1. As2SSe2 in C2/m, at 2 GPa: rMS-RPBEl 50th-percentile optical transition energy 2.749 eV
2. chalcopyrite CuBSe<sub>2</sub>: SOGGA11 50th-percentile optical transition energy 4.359 eV
3. Zn<sub>3</sub>S<sub>2</sub>Se in P6<sub>3</sub>mc, at p = 2 GPa: GGA-PBEsol 50th-percentile optical transition energy 5.909 eV
4. Rb<sub>2</sub>InBiCl<sub>6</sub> in Fm-3m: r²SCAN 50th-percentile optical transition energy 3.677 eV
5. Mg<sub>2</sub>SnSiN<sub>4</sub> in I-42m, -0.5% uniaxial deformation along [001]: GGA-PBEsol 50th-percentile optical transition energy 6.774 eV, E<sub>strain</sub> 0.160 meV atom⁻¹, σ (uniaxial, tension positive) -0.785 GPa
6. Ag<sub>3</sub>ZrF<sub>7</sub> in R3m: r²SCAN 50th-percentile optical transition energy 9.729 eV
7. BaAgSbO4 in P-42c: r²SCAN 50th-percentile optical transition energy 8.104 eV
8. nitrogen in Immm: TASK 50th-percentile optical transition energy 12.96 eV
9. Y<sub>2</sub>ScAlN<sub>4</sub> in I-4m2: HLE17 50th-percentile optical transition energy 5.383 eV
10. Li<sub>4</sub>CdN<sub>2</sub> in C2/m, +2.4% (0001) biaxial strain: MN15-L 50th-percentile optical transition energy 3.923 eV
11. potassium hexafluorotantalate in R-3m: HSE06+BSE 50th-percentile optical transition energy 12.24 eV
12. YSbCu<sub>2</sub>Te<sub>4</sub> in P2/m: r²SCAN 50th-percentile optical transition energy 2.989 eV